Computed values

crystal & space group & case & theory & remark & result \\
\hline
4H-SiC & P6_3mc & scandium-silicon pair (Sc_Si–Si_C), in its lowest form at each charge & DFT-r2SCAN & not checked against measurements & relaxation volume (charge state +3, electron reservoir at the VBM) 11.5 Å³; relaxation volume for q = +3, E_F at the CBM 12.5 Å³; change in formation energy per unit tensile biaxial strain in the (001) plane for charge state +3 with the Fermi level at the valence band maximum -266 meV/%; dE_f/dε for uniaxial stress ∥ [100] (ε > 0 in tension, q = +3, E_F = E_VBM, min. over orientations) -166 meV/%; upper limit over orientations of the formation energy vs. tensile strain slope, uniaxial stress along [100], charge +3, Fermi energy at the valence band edge 14 meV/% \\
zincblende ZnS & F-43m & cadmium-vacancy pair (Cd_Zn–V_Zn), in the lowest form on its migration path & DFT-HSE06 & a rival form or path lies close; not checked against measurements & relaxation volume (charge state -2, electron reservoir at the VBM) 2.0 Å³; relaxation volume for q = -2, E_F at the CBM -18.2 Å³ \\
hexagonal La2O3 & P-3m1 & silicon-strontium pair (Si_La–Sr_La), in its lowest form at each charge & DFT-HSE06 & not checked against measurements & relaxation volume ΔV_rel of the 0 charge state -1.6 Å³; biaxial strain coefficient of the formation energy, (001) plane, tensile strain positive, charge state q = 0 234 meV/%; strain derivative of the defect formation energy for uniaxial stress along [100] (tensile strain positive), charge state 0, minimum over defect orientations 31 meV/%; dE_f/dε for uniaxial stress ∥ [100] (ε > 0 in tension, q = 0, max. over orientations) 44 meV/% \\
diamond cubic Si & Fd-3m & Au on Si's site next to interstitial Mn, in its lowest form at each charge & DD-r2SCAN & - & relaxation volume ΔV_rel of the 0 charge state 11.2 Å³; lowest (most negative or least positive) strain derivative of the formation energy among defect orientations, (001) biaxial tension, q = 0 -97 meV/%; biaxial strain coefficient of the defect formation energy ((001) plane, tensile positive), highest value over all orientations, charge state 0 -69 meV/%; strain derivative of the defect formation energy for uniaxial stress along [110] (tensile strain positive), charge state 0, minimum over defect orientations -64 meV/%; dE_f/dε for uniaxial stress ∥ [110] (ε > 0 in tension, q = 0, max. over orientations) 0 meV/% \\
c-BN & - & zirconium-vacancy pair (Zr_B–V_B), in the lowest form on its migration path & DFT-r2SCAN & not checked against measurements & relaxation volume (charge state -2, electron reservoir at the VBM) 16.8 Å³; relaxation volume for q = -2, E_F at the CBM 15.8 Å³ \\
Ti2CN & I4_1/amd & Cl at a vacancy trap on the N sublattice, Cl next to 6 Ti and 8 C and 4 N & DFT-r2SCAN & rough, from a coarse k-mesh & relaxation volume ΔV_rel 12.1 Å³ \\
ZrHfO4 & Pc & silicon-tungsten pair (Si_Hf–W_Hf), an ordered alloy, in its lowest form at each charge & DFT-r2SCAN & not checked against measurements & relaxation volume ΔV_rel of the 0 charge state -0.1 Å³ \\
HfSiO4 & I4_1/amd & bromine interstitial, in the lowest form on its migration path & DFT-HSE06 & a rival form or path lies close; not checked against measurements & relaxation volume (charge state +1, electron reservoir at the VBM) 15.0 Å³; relaxation volume for q = +1, E_F at the CBM 19.0 Å³ \\
Ti2N & P42/mnm & He migration by the interstitial mechanism, at the highest saddle for diffusion in three dimensions, He next to 4 Ti and 3 N & DFT-r2SCAN & rough, from a coarse k-mesh & relaxation volume ΔV_rel 4.7 Å³ \\
zircon (ZrSiO4) & - & manganese interstitial, in the lowest form on its migration path & DFT-r2SCAN & not checked against measurements & relaxation volume (charge state +3, electron reservoir at the VBM) 11.6 Å³; relaxation volume for q = +3, E_F at the CBM 24.8 Å³ \\
α-quartz GeO2 & - & fluorine interstitial, in the lowest form on its migration path & DFT-PBEsol & a rival form or path lies close; not checked against measurements & relaxation volume (charge state +1, electron reservoir at the VBM) 8.2 Å³; relaxation volume for q = +1, E_F at the CBM 13.2 Å³ \\
monoclinic ZrO2 & - & fluorine-yttrium pair (F_O–Y_Zr), in its lowest form at each charge & DD-r2SCAN & not checked against measurements & relaxation volume ΔV_rel of the 0 charge state 6.4 Å³; biaxial strain coefficient of the formation energy, (001) plane, tensile strain positive, charge state q = 0 -97 meV/%; strain derivative of the defect formation energy under uniaxial tension along [100], charge state 0 -42 meV/% \\
wurtzite AlN & P6_3mc & boron-scandium pair (B_Al–Sc_Al), in its lowest form at each charge & DFT-HSE06 & not checked against measurements & relaxation volume ΔV_rel of the 0 charge state -3.5 Å³; biaxial strain coefficient of the formation energy, (001) plane, tensile strain positive, charge state q = 0 20 meV/%; strain derivative of the defect formation energy for uniaxial stress along [100] (tensile strain positive), charge state 0, minimum over defect orientations -9 meV/%; dE_f/dε for uniaxial stress ∥ [100] (ε > 0 in tension, q = 0, max. over orientations) 18 meV/% \\
C & Fd-3m & magnesium-silicon pair (Mg_C–Si_C), in its lowest form at each charge & DFT-r2SCAN & - & relaxation volume ΔV_rel of the 0 charge state 15.5 Å³; biaxial strain coefficient of the formation energy, (001) plane, tensile strain positive, charge state q = 0 -779 meV/%; strain derivative of the defect formation energy for uniaxial stress along [110] (tensile strain positive), charge state 0, minimum over defect orientations -549 meV/%; dE_f/dε for uniaxial stress ∥ [110] (ε > 0 in tension, q = 0, max. over orientations) -219 meV/% \\
wurtzite GaN & P63mc & Li on Ga's site next to Zn on Ga's site, in its lowest form at each charge & DD-r2SCAN & the pair may not be bound; not checked against measurements & relaxation volume (charge state -2, electron reservoir at the VBM) 4.3 Å³; relaxation volume for q = -2, E_F at the CBM -7.8 Å³; change in formation energy per unit tensile biaxial strain in the (001) plane for charge state -2 with the Fermi level at the valence band maximum -41 meV/%; dE_f/dε for uniaxial stress ∥ [100] (ε > 0 in tension, q = -2, E_F = E_VBM, min. over orientations) -24 meV/%; upper limit over orientations of the formation energy vs. tensile strain slope, uniaxial stress along [100], charge -2, Fermi energy at the valence band edge -8 meV/% \\
ferroelectric orthorhombic HfO2 & - & tantalum-yttrium pair (Ta_Hf–Y_Hf), in its lowest form at each charge & DFT-r2SCAN & not checked against measurements & relaxation volume ΔV_rel of the 0 charge state 3.9 Å³; biaxial strain coefficient of the formation energy, (001) plane, tensile strain positive, charge state q = 0 -74 meV/%; strain derivative of the defect formation energy under uniaxial tension along [100], charge state 0 -25 meV/% \\
zinc-blende GaAs & F-43m & interstitial Ar, in the lowest form on its migration path & DFT-PBEsol & the same calculation in r2SCAN missed its lab check & relaxation volume ΔV_rel of the 0 charge state 27.4 Å³ \\
β-Ga2O3 & - & beryllium-hafnium pair (Be_Ga–Hf_Ga), in its lowest form at each charge & DFT-HSE06 & not checked against measurements & relaxation volume (charge state +1, electron reservoir at the VBM) 1.4 Å³; relaxation volume for q = +1, E_F at the CBM 8.8 Å³ \\
zincblende InP & - & scandium-vacancy pair (Sc_In–V_In), in the lowest form on its migration path & DFT-r2SCAN & a rival form or path lies close; this method missed its lab check & relaxation volume (charge state -3, electron reservoir at the VBM) -18.3 Å³; relaxation volume for q = -3, E_F at the CBM -59.3 Å³ \\
cassiterite (SnO2) & - & aluminum-tantalum pair (Al_Sn–Ta_Sn), in its lowest form at each charge & DFT-HSE06 & not checked against measurements & relaxation volume ΔV_rel of the 0 charge state -9.9 Å³; biaxial strain coefficient of the formation energy, (001) plane, tensile strain positive, charge state q = 0 105 meV/%; strain derivative of the defect formation energy under uniaxial tension along [100], charge state 0 22 meV/% \\
bixbyite In2O3 & Ia-3 & tungsten-oxygen pair (W_In–O_i), in its lowest form at each charge & DD-r2SCAN & not checked against measurements & relaxation volume (charge state +3, electron reservoir at the VBM) 6.9 Å³; relaxation volume for q = +3, E_F at the CBM 24.0 Å³; biaxial strain coefficient of the defect formation energy ((001) plane, tensile positive), lowest value over all orientations, charge state +3, Fermi energy at the valence-band edge -106 meV/%; (dE_f/dε_∥)_max over orientations, (001) biaxial strain, tension positive, q = +3, E_F = E_VBM -45 meV/%; dE_f/dε for uniaxial stress ∥ [110] (ε > 0 in tension, q = +3, E_F = E_VBM, min. over orientations) -63 meV/%; upper limit over orientations of the formation energy vs. tensile strain slope, uniaxial stress along [110], charge +3, Fermi energy at the valence band edge 0 meV/% \\
rhombohedral LaAlO3 & R-3c & Sr on La's site, in its lowest form at each charge & HSEsol & rough, as the host's stress is far from linear; not checked against measurements & relaxation volume ΔV_rel of the 0 charge state 0.2 Å³ \\
zincblende GaP & - & sulfur substituting for phosphorus, in its lowest form at each charge & DFT-r2SCAN & not checked against measurements & relaxation volume (charge state +1, electron reservoir at the VBM) 2.3 Å³; relaxation volume for q = +1, E_F at the CBM -0.7 Å³; change in formation energy per unit tensile biaxial strain in the (001) plane for charge state +1 with the Fermi level at the valence band maximum -15 meV/%; dE^f/dε under [110] uniaxial tension, charge state +1, E_F = E_V -7 meV/% \\
zincblende AlAs & F-43m & tellurium-vacancy pair (Te_As–V_Al), in its lowest form at each charge & DFT-HSE06 & not checked against measurements & relaxation volume (charge state -1, electron reservoir at the VBM) -0.9 Å³; relaxation volume for q = -1, E_F at the CBM 2.5 Å³; biaxial strain coefficient of the defect formation energy ((001) plane, tensile positive), lowest value over all orientations, charge state -1, Fermi energy at the valence-band edge -4 meV/%; (dE_f/dε_∥)_max over orientations, (001) biaxial strain, tension positive, q = -1, E_F = E_VBM 9 meV/%; dE_f/dε for uniaxial stress ∥ [110] (ε > 0 in tension, q = -1, E_F = E_VBM, min. over orientations) -23 meV/%; upper limit over orientations of the formation energy vs. tensile strain slope, uniaxial stress along [110], charge -1, Fermi energy at the valence band edge 18 meV/% \\